crystal  space group  system  theory  remark  result
ZnF* dissociation to Zn* and F* on the W(110) surface  -  -  harmonic transition-state theory on r2SCAN+rVV10//rev-vdW-DF2  the same calculation in rev-vdW-DF2 missed its lab check on barriers  log₁₀ of the forward rate constant k<sub>f</sub> (s⁻¹) at 200 °C 10.7; log₁₀ of the forward rate constant k<sub>f</sub> (s⁻¹) at 300 °C 11.0; log₁₀ of the forward rate constant k<sub>f</sub> (s⁻¹) at 400 °C 11.2; lg(k<sub>rev</sub>/s⁻¹) at 300 °C, site-normalised, unit coverages 8.6
ordered In<sub>0.125</sub>Al<sub>0.875</sub>N  Cm, monoclinic  Ta<sub>Al</sub>, ordered alloy, Wyckoff position 4b, coordinated by 4 N at an average distance of 1.90 Å  HSE  -  emission linewidth at 300 K for hole capture by the +1 charge state 0.64 eV
cubic boron arsenide  F-43m, cubic  F<sub>As</sub>, 1×10²⁰ defects per cm³ in the -1 charge state, 1 unpaired spin each, F displaced from the lattice site, without phonon-carrier scattering  r2SCAN + T-matrix and Boltzmann transport  this method missed its lab check on dopants that give free carriers; leaves out scattering by the defect's spin or reorientation  average phonon-defect scattering rate at 1.5 THz due to force-constant changes only 1.3 ns⁻¹; average phonon-defect scattering rate at 2 THz due to force-constant changes only 23 ns⁻¹; average phonon-defect scattering rate at 3 THz due to force-constant changes only 36 ns⁻¹; average phonon-defect scattering rate at 4 THz due to force-constant changes only 110 ns⁻¹; average phonon-defect scattering rate at 6 THz due to force-constant changes only 80 ns⁻¹; average phonon-defect scattering rate at 8 THz due to force-constant changes only 78 ns⁻¹
cleavage of free LaF<sub>2</sub>⁺ into LaF and F with the charge retained on the F fragment  -  -  ωB97M-V//ωB97X-D3(BJ)  not checked against measurements; spin-contaminated  dissociation energy at 0 K 18.46 eV
silicon  -  Ta<sub>Si</sub>, charge 0, spin 1/2, about D2d symmetry, nucleus: Si with 4 Si at 2.35 to 2.36 Å, 5.98 Å from the atom with the most spin, mean of 8 alike  PBEsol on HSE06 geometries  -  Voronoi atomic spin population ρ 0.005 electrons
CF<sub>3</sub>C(O)O* → CF<sub>2</sub>C(O)O* + F* on Cu(111)  -  -  r2SCAN+rVV10//rev-vdW-DF2  not checked against measurements  ΔE of reaction with adsorbates at infinite separation 0.48 eV
low-density amorphous InGaZnO<sub>4</sub> (5.24 g/cm³)  -  O atom (neighbours In at 2.12 Å (which has 4 O), In at 2.20 Å (5 O), Ga at 2.21 Å (4 O), In at 2.44 Å (5 O); 3.09 Å from the defect) at an O vacancy (charge +1; the missing O was bonded to 2 Ga and 1 Zn; nearest metals Ga at 1.8 Å, Zn at 2.1 Å, Ga at 2.5 Å, In at 3.4 Å and In at 3.7 Å)  r²SCAN  not checked against measurements; a learned potential made the glass; this form is never the stable one in HSE06  A<sub>iso</sub>(¹⁷O) -68.1 MHz; smallest-magnitude ¹⁷O A-tensor principal component -55.5 MHz; ¹⁷O hyperfine coupling A<sub>yy</sub> (intermediate-magnitude principal value) -55.8 MHz; ¹⁷O hyperfine principal value (largest in magnitude) -93.1 MHz
bare Mo(110)  -  trimethylgallium adsorbed on a full inhibitor layer of aniline (bound by aniline → C6H6N* + ½ H2; 2.6 per nm²), less one molecule per cell,, 1.54 nm² cell  transition-state theory on rev-vdW-DF2//r2SCAN+rVV10  not checked against measurements; with estimated vibrations  Arrhenius desorption activation energy of the intact molecule at 250 °C 1.64 eV; log10[k<sub>des</sub>,mol (s⁻¹)] at 150 °C -1.2; log10[k<sub>des</sub>,mol (s⁻¹)] at 250 °C 2.6; log10[k<sub>des</sub>,mol (s⁻¹)] at 350 °C 5.1